## Al(CH3)2 adsorbed on Al/Ir-terminated IrAl(110) precovered with 9.8 F per nm², 1.02 nm² cell
rev-vdW-DF2 results
remark: the surface itself rearranges; an adsorbed state may be short-lived; the layer has a lower arrangement that the search missed; the search may have missed a lower arrangement of the layer; may include a further rebuilding of the surface
longest aluminum-carbon bond length in the adsorbate: 1.95 Å
r(C–H) within the adsorbate: 1.10 Å